DFT-HSE06 predicts that substrate-free 1L black phosphorus (phosphorene) with one adsorbed H atom (remark: not checked against measurements) has a binding energy of the free neutral atom to the sheet (positive if bound) of 1.21 eV.